Computed values

According to r2SCAN+rVV10, the band of the bend of CH bonded to two C, Ir and Pt (mixed with the C-C stretch of CH bonded to two C and Pt; wag of CH2 bonded to C and Ir; the 4th highest in wavenumber of 5 such; one mode per cell) at the reacting site after the step Pt(MeCp)Me3 → C9H15Pt* + H* (Pt(MeCp)Me3 dissociates at a C-H bond of the ring's methyl) on pristine Ir(111) slab (cell covering 1.0 square nanometres) (remark: the product may have lower forms) has a relative weight of the specified vibration in the band of 38 %.
At the r2SCAN+rVV10 level, the band of the C-C stretch of CH bonded to two C and Hf (mixed with the C-C stretch of CH bonded to two C; bend of CH bonded to two C and Hf; the 3rd highest in wavenumber of 4 such; one mode per cell) at the reacting site after the step O-H* + Hf(MeCp)2Me(OMe) → O-Hf(MeCp)2(OMe)* + CH4 on OH-terminated α-Al2O3(0001) with 15.3 bridging OH nm⁻² (cell covering 1.4 square nanometres) (remark: the product may have lower forms) shows a relative weight of the specified vibration in the band of 33 %.
At the r2SCAN+rVV10 level, the band of the Si-O stretch of OH bonded to Si (the 2nd highest in wavenumber of 3 such; one mode per cell) at the reacting site after the step O-SiHCl2* + H2O → O-SiHCl(OH)* + HCl (earlier: SiHCl3 binds at O-H and loses Cl as HCl) on amorphous SiO2 with 4.1 OH per nm² (1.5 nm² cell) (remark: one small patch, and a learned potential made the glass; the product may have lower forms) shows a relative weight of the specified vibration in the band of 77 %.
At the r2SCAN+rVV10 level, the band of the rock of CH3 bonded to Si (mixed with the rock of CH3 bonded to Si and W; the higher in wavenumber of 2 such; one mode per cell) at the reacting site after the step SiMe3(NMe2) → SiMe3* + NMe2* on bare W(110) (1.1 nm² cell) (remark: the product may have lower forms) shows a relative weight of the specified vibration in the band of 61 %.